gas-phase ligand exchange Nb((CH3)3CN)(N(CH3)2)3 + AlCl3 → Nb((CH3)3CN)(N(CH3)2)2Cl + Al(N(CH3)2)Cl2
functional: ωB97X-D3(BJ)
new Nb–Cl bond length in the first product: 2.36 angstrom
Mayer bond order between the newly bonded Nb and Cl atoms in the first product: 0.91
charge on Nb in the first product from Hirshfeld population analysis: 0.74 e
interatomic distance R(Al-N) of the newly created bond in the second product: 1.75 angstrom
Mayer bond order of the second product's new aluminum–nitrogen bond: 1.25
partial atomic charge of aluminum in the second product (Hirshfeld method): 0.55 e

exit-channel complex of the gas-phase Nb(CH₃)₃Cl₂ + Al(CH₃)₃ → Nb(CH₃)₄Cl + Al(CH₃)₂Cl ligand exchange, singlet
functional: ωB97X-D3(BJ)
distance between the Nb and Cl atoms whose bond is broken in the reaction: 2.61 angstrom
Mayer bond order (MBO) of the Nb–Cl bond cleaved during the reaction: 0.56
distance between the Al and C atoms whose bond is broken in the reaction: 3.85 angstrom
Mayer bond order (MBO) of the Al–C bond cleaved during the reaction: 0.00
Nb-C internuclear distance for the bond formed in going from reactants to products: 2.14 angstrom
Nb–C Mayer BO (bond made in the reaction): 1.15

gaseous NbCl2, name: niobium dichloride
functional: ωB97X-D3(BJ)
central atom–ligand distance d(Nb–Cl): 2.298 angstrom
θ_Cl-Nb-Cl: 162 deg

the gas-phase ligand exchange NbCl5 + AlH3 → NbHCl4 + AlH2Cl
functional: ωB97X-D3(BJ)
R_Nb–Cl (reacting bond in reactant 1): 2.30 angstrom
Mayer bond order of the first reactant's reacting niobium–chlorine bond: 1.13
q(Nb) (Hirshfeld, reactant 1): 0.74 e
bond distance d(Al–H) (reactant 2, reacting bond): 1.59 angstrom
Mayer bond order of the second reactant's reacting aluminum–hydrogen bond: 0.95
Hirshfeld charge on Al in the second reactant: 0.49 e

entrance complex for the NbCl₄ + SiCl₄ abstraction channel of the gas-phase NbCl₅ + SiCl₃ reaction, doublet
functional: ωB97X-D3(BJ)
distance between the Nb and Cl atoms whose bond is broken in the reaction: 2.33 angstrom
Mayer bond order (MBO) of the Nb–Cl bond cleaved during the reaction: 1.05
Si-Cl internuclear distance for the bond formed in going from reactants to products: 3.18 angstrom
Si–Cl Mayer BO (bond made in the reaction): 0.07

protonolysis reaction NbCl₅ + CH₃CH(CH₃)OH → Nb(CH₃CH(CH₃)O)Cl₄ + HCl in the gas phase
functional: ωB97X-D3(BJ)
R_Nb–Cl (reacting bond in reactant 1): 2.30 angstrom
Mayer bond order of the first reactant's reacting niobium–chlorine bond: 1.13
q(Nb) (Hirshfeld, reactant 1): 0.74 e
bond distance d(H–O) (reactant 2, reacting bond): 0.96 angstrom
Mayer bond order of the second reactant's reacting hydrogen–oxygen bond: 0.98

the gas-phase protolysis Nb(CH3)3Cl2 + HCl → Nb(CH3)2Cl3 + CH4
functional: ωB97X-D3(BJ)
new Nb–Cl bond length in the first product: 2.27 angstrom
Mayer bond order between the newly bonded Nb and Cl atoms in the first product: 1.08
charge on Nb in the first product from Hirshfeld population analysis: 0.77 e
interatomic distance R(H-C) of the newly created bond in the second product: 1.10 angstrom
Mayer bond order of the second product's new hydrogen–carbon bond: 1.00

the gas-phase insertion NbCl5 + SiH2 → Nb(SiH2Cl)Cl4
functional: ωB97X-D3(BJ)
distance in the product between the formerly bonded Nb and Cl atoms: 2.86 angstrom
Mayer bond index for the cleaved Nb-Cl bond in the product: 0.32
length of the newly formed Nb–Si bond in the product: 2.54 angstrom
Mayer bond order (MBO) of the newly formed Nb–Si bond in the product: 0.92
length of the newly formed Si–Cl bond in the product: 2.09 angstrom
Mayer bond order (MBO) of the newly formed Si–Cl bond in the product: 0.97

ligand redistribution NbI₅(g) + AlCl₃(g) → NbClI₄(g) + AlCl₂I(g)
functional: ωB97X-D3(BJ)
new Nb–Cl bond length in the first product: 2.30 angstrom
Mayer bond order between the newly bonded Nb and Cl atoms in the first product: 1.17
charge on Nb in the first product from Hirshfeld population analysis: 0.51 e

abstraction reaction Nb(CH₃)₃Cl₂ + SiH₃ → Nb(CH₃)₃Cl + SiH₃Cl in the gas phase
functional: ωB97X-D3(BJ)
R_Nb–Cl (reacting bond in reactant 1): 2.32 angstrom
Mayer bond order of the first reactant's reacting niobium–chlorine bond: 1.15
q(Nb) (Hirshfeld, reactant 1): 0.79 e

transition state for the gas-phase protolysis reaction NbCl₅ + CH₃OH → Nb(CH₃O)Cl₄ + HCl, singlet path
functional: ωB97X-D3(BJ)
d(Nb–Cl) of the breaking bond: 2.70 angstrom
Mayer bond order of the breaking Nb–Cl bond: 0.53
d(H–O) of the breaking bond: 1.36 angstrom
Mayer bond order of the breaking H–O bond: 0.25
forming Nb–O bond length: 1.99 angstrom
Mayer bond order of the forming Nb-O bond: 0.74